Calculated properties

1. α-cristobalite SiO₂(101) surface with 4.9 single silanol groups per nm², band of the Mo-O stretch of O bonded to Mo and Si (mixed with the Si-O stretch of O bonded to Mo and Si; one mode per cell) at the reacting site before the step O-MoCl4* + SiH4 → O-MoHCl3* + SiH3Cl (earlier: MoCl5 binds at O-H and loses Cl as HCl), 1.6 nm² supercell: r2SCAN+rVV10 average bond length for the stretching mode 1.791 Å, Cartesian interatomic force constant along the bond 28.7 eV/Å², portion of the band attributable to the stated motion 40 %
2. hydroxylated α-Al₂O₃(0001) (15.3 bridging OH/nm²), band of the O-H stretch of hydrogen-bonded OH bonded to two Al (3 modes per cell) at the reacting site after the step O-H* + SiCl4 → O-SiCl3* + HCl, 1.4 nm² supercell: rev-vdW-DF2 (remark: the product may have lower forms) average bond length for the stretching mode 0.971 Å
3. amorphous InGaZnO₄ with 6.9 OH/nm², band of the Hf-O stretch of OH bonded to Hf and In (mixed with the bend of OH bonded to Ga and In; one mode per cell) at the reacting site before the step O-H* + O-HfCl3* → (O)2HfCl2* + HCl (earlier: HfCl4 binds at O-H and loses Cl as HCl), 1.2 nm² supercell: DFT-PBEsol (remark: one small patch, and a learned potential made the glass) average bond length for the stretching mode 2.030 Å
4. Ru(0001) with a (2×2) O adlayer at quarter-monolayer coverage in hcp hollows, band of the antisymmetric Ru-O stretch of O bonded to four Ru (the higher in wavenumber of 2 such; one mode per cell) at the reacting site after the step RuCp2 → Ru(C5H5)* + C5H5*, 1.0 nm² supercell: rev-vdW-DF2 (remark: another conformer than in r2SCAN+rVV10; the product may have lower forms) average bond length for the stretching mode 2.037 Å